Simulation summary

According to GGA-PBEsol, In5 Li1 S4 Se4 (P$\bar{4}$2m) (-2% uniaxial strain along [110]) has an energy relative to the unstrained cell of 2.217 meV/atom and a uniaxial stress, positive in tension of -1.271 GPa.
According to PET-OMat-S+D3(BJ) (machine-learned potential), Ga6AlBN4As4 (P1) (-1.5% biaxial strain in the (001) plane) has an energy relative to the unstrained cell of 4.277 meV/atom and a mean in-plane stress, positive in tension of -3.063 GPa.
According to PET-OMat-S (machine-learned potential), ZrTi6C2N5 (Cm) (-3% uniaxial strain along [010], other dimensions held) has an energy relative to the unstrained cell of 16.76 meV/atom and a uniaxial stress, positive in tension of -18.66 GPa.
According to GFN1-xTB (tight binding), laitakarite (Bi$_4$Se$_3$) (+1.2% uniaxial strain along [0001]) has an energy relative to the unstrained cell of 0.445 meV/atom and a uniaxial stress, positive in tension of 0.426 GPa.
At the HSE06 hybrid DFT level, Ti3Al (P63/mmc) (+1% biaxial strain in the (11-20) plane, other dimensions held) shows an energy relative to the unstrained cell of 3.108 meV/atom and a mean in-plane stress, positive in tension of 2.743 GPa.
At the SevenNet-l3i5 (machine-learned potential) level, Fe2 Si2 U1 (I4/mmm) (+1.5% biaxial strain in the (001) plane) shows an energy relative to the unstrained cell of 6.306 meV/atom and a mean in-plane stress, positive in tension of 4.588 GPa.
At the MS1 level, AgHF2 (P63/mmc) (+0.8% biaxial strain in the (0001) plane) shows an energy relative to the unstrained cell of 0.025 meV/atom and a mean in-plane stress, positive in tension of 0.218 GPa.
According to PET-OMat-S (machine-learned potential), Cr6InSi (Pm-3) (+1% biaxial strain in the (001) plane) has an energy relative to the unstrained cell of 2.460 meV/atom and a mean in-plane stress, positive in tension of 3.082 GPa.
According to r2SCAN meta-GGA, PbO$_2$ (lead dioxide) (Pnma) (+3% uniaxial strain along [010], other dimensions held) (remark: doubtful) has an energy relative to the unstrained cell of 6.173 meV/atom.
At the bond-order (force field) level, Cd2SeTe (P3m1) (+3% biaxial strain in the (11-20) plane, other dimensions held) shows an energy relative to the unstrained cell of 16.48 meV/atom and a mean in-plane stress, positive in tension of 2.679 GPa.
According to r2SCAN meta-GGA, Mg2GeO4 (I-42d) (+1.5% biaxial strain in the (001) plane) has an energy relative to the unstrained cell of 1.961 meV/atom and a mean in-plane stress, positive in tension of 1.994 GPa.
At the PET-OMat-S (machine-learned potential) level, scheelite-type samarium arsenate (+0.8% biaxial strain in the (001) plane) shows an energy relative to the unstrained cell of 1.303 meV/atom and a mean in-plane stress, positive in tension of 2.030 GPa.
According to r2SCAN+D3(BJ)-ATM, NbP$_2$ (niobium diphosphide) (C2/m) (+2% biaxial strain in the (001) plane) has an energy relative to the unstrained cell of 11.83 meV/atom and a mean in-plane stress, positive in tension of 5.364 GPa.
At the r2SCAN meta-GGA level, Ge2 Te5 (C2/m) (+3.6% shear strain between [100] and [010]) shows an energy relative to the unstrained cell of 1.800 meV/atom and a shear stress of 0.472 GPa.
According to CHGNet 0.3.0 (machine-learned potential), SrCuO2 (Cmcm) (-1.2% uniaxial strain along [001]) has an energy relative to the unstrained cell of 0.813 meV/atom and a uniaxial stress, positive in tension of -1.502 GPa.
At the PET-MAD-S 1.6+D3(BJ) (machine-learned potential) level, As1 In3 P1 Sb1 (Pm) (-3.6% uniaxial strain along [100], other dimensions held) shows an energy relative to the unstrained cell of 11.21 meV/atom and a uniaxial stress, positive in tension of -3.518 GPa.